Calculated properties

At the rev-vdW-DF2//r²SCAN+rVV10 level, the reaction HfI4 → HfI3* + I* at a full inhibitor layer of 3-hexyne (bound by hexyne → C6H9* + ½ H2; 3.2 per nm²), less one molecule per cell, on bare Ru(0001) surface (in-plane cell area 1.57 nm²) (remark: not checked against measurements; from a constrained structure, not a true saddle; the inhibitors move aside, over an unknown barrier; the top may be a constrained point on the way into the layer) shows an energy of the transition state with respect to the separated reactants of 0.00 eV and a transition-state destabilization by the inhibitor (positive if raised), inhibited minus uninhibited surface at their respective best sites of 4.93 eV.
According to HSE06-D3(BJ)//r²SCAN+rVV10, the reaction [C5H13O2Si]* + Mo(PhEt)2 → [C5H13O2Si]Mo(PhEt)* + PhEt (Mo(PhEt)2 = bis(ethylbenzene)molybdenum) at a full inhibitor layer of trimethoxy(propyl)silane (bound by Si(nPr)(OMe)3 + H* → SiC5H13O2* + CH4O; 2.8 per nm²), less one molecule per cell, on amorphous SiO2 with 4.1 OH per nm² (1.45 nm² cell) (remark: not checked against measurements; from a constrained structure, not a true saddle; one patch of a glass that a learned potential made; the constraint may raise the top; the slab has a lower form) has an energy of the transition state with respect to the separated reactants of 1.93 eV and a transition-state energy relative to the adsorbed state of 2.86 eV.
According to rev-vdW-DF2//r²SCAN+rVV10, the reaction Si(nPr)(OMe)3 → Si(nPr)(OMe)2* + OMe* (Si(nPr)(OMe)3 = trimethoxy(propyl)silane) on bare W(110) surface (in-plane cell area 1.13 nm²) (remark: r2SCAN+rVV10 missed its lab check on barriers) has an energy of the transition state with respect to the separated reactants of -1.91 eV.
At the rev-vdW-DF2//r²SCAN+rVV10 level, the reaction N-H* + Ru(PhEt)(Et-chd) → N-Ru(Et-chd)(PhEt·H)* (Ru(PhEt)(Et-chd) = (1-ethyl-1,4-cyclohexadiene)(ethylbenzene)ruthenium) on amorphous Si3N4 with 4.3 NH2 and 4.3 NH per nm² (1.16 nm² cell) (remark: r2SCAN+rVV10 missed its lab check on barriers; a lower path may exist; crowded by its periodic images; its edge-sharing tetrahedra may be unusually reactive; one patch of a glass that a learned potential made; the reference surface relaxed to a lower form; the slab has a lower form) shows an energy of the transition state with respect to the separated reactants of 1.05 eV.
At the rev-vdW-DF2//r²SCAN+rVV10 level, the reaction O-[C3H9Si]* + WCl5 → O-WCl4* + [C3H9Si]Cl at a full inhibitor layer of (dimethylamino)trimethylsilane (bound by SiMe3(NMe2) + H* → SiC3H9* + C2H7N; 2.7 per nm²) on amorphous Al2O3 with 7.2×10¹⁴ OH/cm² (in-plane cell area 1.11 nm²) (remark: not checked against measurements; one patch of a glass that a learned potential made; the slab has a lower form) shows an energy of the transition state with respect to the separated reactants of 0.72 eV, a transition-state energy relative to the adsorbed state of 1.29 eV, an energy change of reaction from isolated reactants to adsorbed products of -0.79 eV and an overall reaction energy, separated reactants to separated products of -0.61 eV.